Calculated properties

crystal, symmetry, system, method, "near-Fermi-level density of states (DOS, window half-width ≈ 0.2 eV) [states/eV per atom]"
trigonal Zr₂InS₃, "P-3m1, trigonal", external pressure of 1.5 GPa, DFT (LDA), 0.442